With r2SCAN, we obtain for MgZrS₂ [No. 194] a D_calc of 4.225 g/cc, an average nearest-neighbor distance ⟨dNN⟩ of 2.589 angstrom, a unit-cell parameter a of 3.561 angstrom, a length of lattice vector c of 12.86 angstrom and a mean bond length between the S site and its 6 nearest neighbours of 2.610 angstrom.
Calculations on SrO₂ [No. 205] with HSE06 yield a D_calc of 4.144 g/cc, an average nearest-neighbor distance ⟨dNN⟩ of 1.829 angstrom, a unit-cell parameter a of 5.766 angstrom and a mean bond length between the Sr site and its 6 nearest neighbours of 2.529 angstrom. When SrO2 (tetragonal, I4/mmm) is measured, the density is 4.71 g/cm³ (X-ray density).